Calculated properties

CdN6 [C2]; GGA-PBEsol (remark: without LO-TO splitting); highest-frequency Γ mode without LO–TO splitting: 2173 cm⁻¹